Task: estimate the MACE-MPA-0 (machine-learned potential) result for La$_{4}$Hf$_{2}$ZrO$_{12}$ (lanthanum hafnium zirconium oxide) (R$\bar{3}$).
Answer: θ$_{D}$ from the mean sound velocity 424.2 K

Q: What does PET-MAD-S 1.6 (machine-learned potential) give for Cs$_{2}$SrPbF$_{6}$ (cesium strontium lead fluoride) (Fm$\bar{3}$m)?
A: The θ$_{D}$ from the mean sound velocity is 229.8 K.

Task: estimate the DFT-PBEsol result for HfZrN (hafnium zirconium nitride) (Pmn2$_{1}$).
Answer: θ$_{D}$ from the mean sound velocity 407.9 K

Q: What does DFT-PBEsol give for TaMoN$_{2}$ (tantalum molybdenum nitride) (P3m1)?
A: The θ$_{D}$ from the mean sound velocity is 334.1 K.

Task: estimate the PET-OMat-S (machine-learned potential) result for Cd$_{2}$TeS (P$\bar{4}$m2).
Answer: θ$_{D}$ from the mean sound velocity 181.8 K

Q: What does MACE-MPA-0 (machine-learned potential) give for Al$_{5}$NbC$_{6}$ (aluminum niobium carbide) (C2/m)?
A: The θ$_{D}$ from the mean sound velocity is 601.0 K.

Q: What does SevenNet-l3i5 (machine-learned potential) give for Mg$_{2}$SnSiO$_{6}$ (Cc)?
A: The θ$_{D}$ from the mean sound velocity is 484.5 K.

Q: What does DFT-PBE give for the Nb-Mn compound Nb$_{2}$Mn (P$\bar{3}$m1)?
A: The θ$_{D}$ from the mean sound velocity is 368.1 K.

Task: estimate the PET-OMat-S (machine-learned potential) result for InZnSiN$_{3}$ (Cc).
Answer: θ$_{D}$ from the mean sound velocity 556.5 K

Task: estimate the DFT-PBEsol result for Sn$_{3}$Si (tin silicide) (P$\bar{4}$m2).
Answer: θ$_{D}$ from the mean sound velocity 241.5 K

Task: estimate the DFT-PBEsol result for AlGaP$_{2}$O$_{8}$ (C2).
Answer: θ$_{D}$ from the mean sound velocity 401.5 K

Task: estimate the DFT (LDA) result for ScInN$_{2}$ (scandium indium nitride) (Pmmn).
Answer: θ$_{D}$ from the mean sound velocity 619.4 K